{"formula": "LaCr6S8", "sg": "R-3", "case": "P substituting for S (3-fold site), 1 in 16", "xc": "vdW-DF-cx", "remark": "doubtful: it includes the strain energy of another functional's geometry", "substitution energy E_sub [eV]": 2.02}
{"formula": "Nb2IrS6", "sg": "C2/m", "case": "two-dimensional (2D) nanosheet, 2 layers", "xc": "rev-vdW-DF2", "remark": "doubtful", "electron work function [eV]": 5.14}
{"formula": "SrRhCoSi2", "sg": "I-4m2", "case": "tin-for-silicon substitution (Sn_Si), 1 in 10", "xc": "DFT-r2SCAN", "density of states N(E) averaged over approximately E_F ± 0.4 eV [states/eV per atom]": 0.397}
{"formula": "Ba2Mg3AlGe4", "sg": "P-4m2", "xc": "r²SCAN+D3(BJ)-ATM+SOC", "formation energy per atom [eV/atom]": -0.51}
{"formula": "RuZn2Si(10-10)", "sg": "P63/mmc", "case": "10.3 Å film", "xc": "r²SCAN+SOC", "theoretical E_gap [eV]": 0.00}
{"formula": "HfTaS3Se", "sg": "Pm", "case": "two-dimensional (2D) nanosheet, 2 layers", "xc": "r²SCAN+D3(BJ)", "cleavage energy [J/m2]": 0.43}
{"formula": "VW3Pd2", "sg": "P4mm", "xc": "DFT-HSE06", "theoretical E_gap [eV]": 0.00}
{"formula": "YSc4Pd5", "sg": "P4/mmm", "case": "(101) surface, 13.0 Å film", "xc": "DFT-HSE06", "theoretical E_gap [eV]": 0.00}
{"formula": "LiMnPO4", "sg": "Cmcm", "xc": "r²SCAN+rVV10", "remark": "not the ground state", "largest local spin magnetic moment μ_spin [Bohr magnetons]": 4.390, "experiment": "LiMnPO4 (olivine, Pnma): ordered moment 5.2 μB (for Mn, neutron diffraction)"}
{"formula": "Cs4Pb4I7Cl5", "sg": "Pm", "xc": "DFT-r2SCAN", "energy relative to the composition-weighted average of CsPbI3 and CsPbCl3 in their Pnma forms [meV per atom]": 29.25}
{"formula": "Au3InSb2", "sg": "I4/mmm", "case": "(001) surface, 8.6 Å film", "xc": "SOGGA", "remark": "doubtful: it includes the strain energy of another functional's geometry", "surface energy per unit area [J/m2]": 0.35}
{"formula": "Nb2MoCo(1 1 0)", "sg": "Fm-3m", "case": "6.6 Å film", "xc": "DFT-PBEsol", "total magnetic moment per atom [μB per atom]": 0.10}
{"formula": "WSn3S4Se4", "sg": "R3m", "xc": "DFT-r2SCAN", "unit cell dimension a [Å]": 7.585, "lattice constant c [Å]": 18.21}
{"formula": "Zn5HgS6", "sg": "P1", "xc": "rVV10", "mean bond length at the Zn site for 2-fold coordination [Å]": 2.379}
{"formula": "Cs2BiF6", "sg": "P-3m1", "xc": "DFT-PBEsol", "remark": "without LO-TO splitting", "highest phonon wavenumber at q = 0 (without LO–TO splitting) [cm⁻¹]": 457}
{"formula": "CaTiNbIr2", "sg": "I-4m2", "case": "scandium-for-calcium substitution (Sc_Ca), 1 in 5", "xc": "HSE12s", "density of states N(E) averaged over approximately E_F ± 0.4 eV [states/eV per atom]": 0.511}
{"formula": "Co2NiCu3", "sg": "P3m1", "xc": "DFT-PBEsol", "unit cell dimension a [Å]": 2.468, "lattice constant c [Å]": 24.65}
{"formula": "NaHf2N3", "sg": "P-3m1", "case": "oxygen-for-nitrogen substitution (O_N) (3-fold site), 3.7% O", "xc": "DFT-HSE06", "theoretical largest gap near E_F [eV]": 2.806, "theoretical highest occupied to lowest unoccupied eigenvalue gap [eV]": 0.000}
{"formula": "LaRhAl2(1 1 0)", "sg": "Cmcm", "case": "11.8 Å film", "xc": "r²SCAN+SOC", "electron work function [eV]": 4.33}
{"formula": "AuAgIn", "sg": "P3m1", "xc": "DFT (LDA)", "remark": "doubtful", "density of states N(E) averaged over approximately E_F ± 0.4 eV [states/eV per atom]": 0.286}
{"formula": "YScSi(1 0 0)", "sg": "I4/mmm", "case": "4.2 Å film", "xc": "DFT-PBEsol", "electron work function [eV]": 3.05}
{"formula": "CoPt3Ni3(11-20)", "sg": "R3m", "case": "5.3 Å film", "xc": "GAM", "density of states N(E) averaged over approximately E_F ± 0.2 eV [states/eV per atom]": 1.633, "spin polarization ratio near the Fermi energy [%]": -75.61, "largest local spin magnetic moment μ_spin [Bohr magnetons]": 2.091}
{"formula": "LaPtAs", "sg": "P-6m2", "xc": "r²SCAN+rVV10", "theoretical E_gap [eV]": 0.00}
{"formula": "W2TiMoSe8", "sg": "Pmm2", "case": "neutral selenium vacancy (V_Se) (next to 2 Ti and 1 W), 24-atom cell, from the pure elements", "xc": "DFT-r2SCAN", "remark": "doubtful: it includes the strain energy of another functional's geometry", "ΔE_f [eV]": 1.89}